single-layer GeS with the SnS-type structure, subjected to -2% biaxial strain, after structural optimization of a polar input geometry
functional: DFT-r2SCAN
remark: not checked against measurements
armchair-direction 2D stress (positive in tension): -0.79 N/m
2D stress σ along the zigzag direction (σ > 0 for tension): -1.54 N/m

single-layer SnTe with the SnS-type structure, subjected to +2% biaxial strain, after structural optimization of a polar input geometry
functional: DFT (LDA)
remark: not checked against measurements
armchair-direction 2D stress (positive in tension): 1.18 N/m
2D stress σ along the zigzag direction (σ > 0 for tension): 1.35 N/m